formula & space group & theory & nearest neighbours (Y–Ir) [Å] & nearest neighbours (Y–Te) [Å] \\
\hline
IrY4Te3 & No. 65 & r2SCAN+rVV10 & 2.79 & 3.05 \\